Simulation summary

Calculations on holes in PbSO4 in Pnma, no. 62 with r²SCAN + SOC yield a Seebeck coefficient at 600 K and a carrier concentration of 1e+18 cm⁻³ of 783 μV K⁻¹, a Seebeck coefficient at 600 K and a carrier concentration of 1e+19 cm⁻³ of 585 μV K⁻¹, a Seebeck coefficient at 600 K and a carrier concentration of 1e+20 cm⁻³ of 387 μV K⁻¹ and a Seebeck coefficient at 600 K and a carrier concentration of 1e+21 cm⁻³ of 192 μV K⁻¹.

With HSE06 + SOC, we obtain for electrons in Ag3Sc3TiS8 in R-3m, no. 166 a Seebeck coefficient at 600 K and a carrier concentration of 1e+18 cm⁻³ of -777 μV K⁻¹, a Seebeck coefficient at 600 K and a carrier concentration of 1e+19 cm⁻³ of -579 μV K⁻¹, a Seebeck coefficient at 600 K and a carrier concentration of 1e+20 cm⁻³ of -381 μV K⁻¹ and a Seebeck coefficient at 600 K and a carrier concentration of 1e+21 cm⁻³ of -185 μV K⁻¹.

With HSE06 + SOC, we obtain for electrons in WSeS in P-6m2, no. 187 a Seebeck coefficient at 600 K and a carrier concentration of 1e+18 cm⁻³ of -558 μV K⁻¹, a Seebeck coefficient at 600 K and a carrier concentration of 1e+19 cm⁻³ of -360 μV K⁻¹, a Seebeck coefficient at 600 K and a carrier concentration of 1e+20 cm⁻³ of -166 μV K⁻¹ and a Seebeck coefficient at 600 K and a carrier concentration of 1e+21 cm⁻³ of -65 μV K⁻¹.

With HSE06 + SOC, we obtain for electrons in WMo3Se4S4 in P3m1 a Seebeck coefficient at 600 K and a carrier concentration of 1e+18 cm⁻³ of -520 μV K⁻¹, a Seebeck coefficient at 600 K and a carrier concentration of 1e+19 cm⁻³ of -323 μV K⁻¹, a Seebeck coefficient at 600 K and a carrier concentration of 1e+20 cm⁻³ of -132 μV K⁻¹ and a Seebeck coefficient at 600 K and a carrier concentration of 1e+21 cm⁻³ of -56 μV K⁻¹.